{"formula": "shorted FeCAP made of (001)-oriented Pca21 Hf0.5Zr0.5O2 and (0001)-oriented, nitrogen-terminated MoN electrodes", "case": "8 cation layers, ordered cation arrangement, NiAs-type MoN pseudomorphic to the film, single ferroelectric domain, abrupt junctions, P relative to centrosymmetric cubic fluorite", "xc": "r2SCAN+rVV10", "remark": "not checked against measurements", "min. principal electrode strain for lattice matching to the film (tensile > 0) [%]": -8.1, "maximum principal strain of the electrode matched to the film (tensile positive) [%]": 1.9}